Computed values

| Crystal | Symmetry | Case | Theory | Remark | Result |
|---|---|---|---|---|---|
| Pt3HfSe6Te2 | No. 156 | P_Se center (site 2 of 6), 1-in-18 replacement | rVV10 | - | electronic density of states near the Fermi level (within about 0.4 eV) 0.347 states/eV per atom |
| Fe5Mn3 | No. 166 | Cu_Fe center (site 3 of 3), Cu doping level: 20% | DFT-r2SCAN | doubtful | electronic density of states near the Fermi level (within about 0.4 eV) 0.798 states/eV per atom; DOS spin polarization near EF -34.49 %; total spin magnetic moment of the cell 14.76 Bohr magnetons; maximum atom-resolved spin moment 3.386 Bohr magnetons |